First-principles data

unsupported 6-cation-layer (100) slab cleaved from ferroelectric o-ZrO2 (Pca21), polar axis c, 1×2 cell, bare, doped with 2 Al for Zr and 1 O vacancy per 51 Å² cell, dopants in the middle layers | r2SCAN+rVV10 (remark: not checked against measurements; includes the doped film's leaving its phase; the k-mesh can miss a band edge) | depth of the valence band maximum below the higher of the two surface vacuum levels: 7.59 eV | ionization energy of the surface with the lower vacuum level: 7.35 eV | electron affinity (E_vac − EC), higher-E_vac face: 3.74 eV | electron affinity of the surface with the lower vacuum level: 3.50 eV | calculated E_gap (counting any surface states): 3.85 eV
unsupported 7-cation-layer (001) slab cleaved from ferroelectric o-ZrO2 (Pca21), polar axis c, bare, faces named by its polarization as cut | HSE06 on r2SCAN+rVV10 geometries (remark: not checked against measurements; the film left that phase as it relaxed, and what it became depends on the search; the k-mesh can miss a band edge) | ionization energy at the positive polar face: 8.12 eV | ionisation energy at the polarisation's negative face: 8.06 eV | electron affinity (EA) on the face with positive polarisation charge: 3.05 eV | electron affinity (negative polarization face): 3.00 eV | calculated E_gap (counting any surface states): 5.06 eV
freestanding (111)-oriented film of cubic HfO2 (P-43m, 2 cation layers thick), bare | HSE06 on r2SCAN+rVV10 geometries (remark: not checked against measurements; the film left that phase as it relaxed, and what it became depends on the search; the k-mesh can miss a band edge) | ionisation energy (mean of both faces): 7.86 eV | EA (average of both surfaces): 1.69 eV | calculated E_gap (counting any surface states): 6.16 eV
freestanding Al2O3 thin film with (010) surfaces and 5 cation layers derived from the bulk θ structure (C2/m), indexed on a 11.8 × 2.9 × 5.6 Å cell, bare | r2SCAN+rVV10 (remark: the same calculation in HSE06 missed its lab check; it may have no barrier to the lower form; only metastable; the k-mesh can miss a band edge) | ionization energy from the bulk VBM at the surface with the higher vacuum level: 8.32 eV | IE from the bulk valence band edge (lower-E_vac face): 7.39 eV
m-Hf0.5Zr0.5O2 (010) slab in vacuum (P21/c, 6 cation layers), Hf and Zr in alternate planes, with 2 HCl taken up on each face per 27 Å² cell | r2SCAN+rVV10 (remark: the same calculation in HSE06 missed its lab check; sensitive to the arrangement of H; the k-mesh can miss a band edge) | IP (bulk VBM, average of both sides): 8.48 eV
(001)-oriented freestanding β-Ga2O3 (C2/m) film 2 cation layers thick, indexed on a 12.2 × 3.0 × 5.8 Å cell, bare | HSE06 on r2SCAN+rVV10 geometries (remark: not checked against measurements; the film left that phase as it relaxed, and what it became depends on the search; the k-mesh can miss a band edge) | ionisation energy (mean of both faces): 7.89 eV | EA (average of both surfaces): 4.76 eV | calculated E_gap (counting any surface states): 3.13 eV
unsupported (100) nanosheet of 12 cation layers taken from cubic rock-salt ZnO (Fm-3m), bare | one-shot HSE06 on r2SCAN+rVV10 orbitals and geometries (remark: not checked against measurements; the k-mesh can miss a band edge) | ionisation energy (mean of both faces): 6.20 eV | EA (average of both surfaces): 3.61 eV | calculated E_gap (counting any surface states): 2.59 eV
a free-standing (001) film of 3 cation layers cut from α-PbO2-type (Pbcn) GeO2, indexed on a 4.3 × 5.3 × 4.8 Å cell, bare | one-shot HSE06 on r2SCAN+rVV10 orbitals and geometries (remark: this method missed its lab check; it may have no barrier to the lower form; only metastable; the k-mesh can miss a band edge) | IP (bulk VBM, average of both sides): 8.77 eV
a free-standing (101) film of 6 cation layers cut from rutile (P42/mnm) SnO2, with 1 × (O replaced by NH) on each face per 27 Å² cell | one-shot HSE06 on r2SCAN+rVV10 orbitals and geometries (remark: this method missed its lab check; sensitive to the arrangement of H; the k-mesh can miss a band edge) | IP (bulk VBM, average of both sides): 7.68 eV